Ta(111)/monolayer Bi2Se3 junction; r²SCAN+rVV10 (remark: the sheet didn't stay whole); unrelaxed separation energy per unit area 5.90 J m-2; equilibrium interlayer distance d_eq 0.878 Å; contact work function 3.92 eV; sheet-induced vacuum level shift 1.26 eV
monolayer α-In2Se3 (octahedral In down) on Ta(110); r²SCAN+rVV10 (remark: the sheet didn't stay whole); unrelaxed separation energy per unit area 6.17 J m-2; equilibrium interlayer distance d_eq 1.93 Å; contact work function 4.98 eV; sheet-induced vacuum level shift -0.223 eV